Simulation summary

According to rev-vdW-DF2, the band of the O-H stretch of OH bonded to Si (2 modes per cell) at the reacting site before the step O-H* + SiMe3Cl → O-SiMe3* + HCl on amorphous SiO₂ surface with 4.1 OH groups per nm² (cell covering 1.5 square nanometres) (remark: not checked against measurements; one small patch, and a learned potential made the glass) has an IR intensity per cell from the dynamic dipole normal to the surface of 100 km/mol.
According to DFT (PBEsol), the band of the antisymmetric Mo-O stretch of O bonded to Mo (one mode per cell) at the reacting site after the step O-H* + MoO2Cl2 → O-MoO2Cl* + HCl on (OH + H)/Si(100)-(2×1) with one pair on every dimer and all pairs oriented alike along the row (cell covering 1.2 square nanometres) (remark: not checked against measurements; the product may have lower forms; rough, from few k-points) has an absolute IR intensity A per cell (E ∥ surface, both directions summed) of 110 km/mol.